Computed values

We ran r2SCAN + harmonic transition-state theory on an O dangling bond, one Si back-bond, near the SiO2/Si(110) interface (5.7 Å into the amorphous SiO2 from interface 1, total charge 0, reaction: O-H → bare O + H on a nearby anion) (remark: one path at one site in one model; only H's modes are counted; no tunnelling; not checked against measurements) and found that its H/D KIE for the forward step at 125 °C is 3.0 and its H/D KIE for the forward step at 400 °C is 2.2.